crystal & space group & functional & result \\
\hline
monoclinic C$_{8}$H$_{8}$Cu$_{2}$N$_{8}$ & P2$_{1}$/c & r²SCAN+rVV10 & electrons per atom (filled shells, H 1s) 0.6; band centre from the valence band top (filled shells, H 1s) -7.67 eV \\
orthorhombic NaTlPtO$_{4}$ & Imma & DFT-r2SCAN & electrons per atom (filled shells, Tl 6s) 0.9; band centre from the valence band top (filled shells, Tl 6s) -5.40 eV; electrons per atom (filled shells, Tl 6p) 0.7; band centre from the valence band top (filled shells, Tl 6p) -3.83 eV; electrons per atom (filled shells, Pt 5d) 7.6; band centre from the valence band top (filled shells, Pt 5d) -3.73 eV \\
monoclinic LaFeGeSi & P2$_{1}$/m & DFT-r2SCAN & electrons per atom (filled shells, La 5d) 2.3; band centre from the Fermi level (filled shells, La 5d) -2.69 eV; electrons per atom (filled shells, La 4f) 0.2; band centre from the Fermi level (filled shells, La 4f) -1.77 eV; electrons per atom (filled shells, Fe 3d) 6.9; band centre from the Fermi level (filled shells, Fe 3d) -2.20 eV \\
tetragonal BaAg$_{2}$Br$_{4}$ & I$\bar{4}$2d & r²SCAN+rVV10 & electrons per atom (filled shells, Ag 4d) 9.9; band centre from the valence band top (filled shells, Ag 4d) -2.18 eV; electrons per atom (filled shells, Ba 5p) 6.0; band centre from the valence band top (filled shells, Ba 5p) -11.98 eV; electrons per atom (filled shells, Br 4p) 5.7; band centre from the valence band top (filled shells, Br 4p) -2.28 eV \\